First-principles data

At the DD-PBE0 on HSE06 geometries level, the calcium–titanium complex (Ca_Al–Ti_Al) in wurtzite aluminum nitride (space group P6_3mc, hexagonal) (charge +1, spin 1/2, about C1 symmetry, nucleus: N with 4 Al at 1.85 to 1.90 Å, 2.79 Å from the atom with the most spin) shows an isotropic ¹⁴N hyperfine coupling a of 3.27 MHz, an axial ¹⁴N hyperfine coupling b (A∥ = a + 2b) of 3.06 MHz, a quadrupole coupling eQVzz/h of ¹⁴N of 0.09 MHz and a net spin on the atom (in its Voronoi cell) of 0.052 electrons.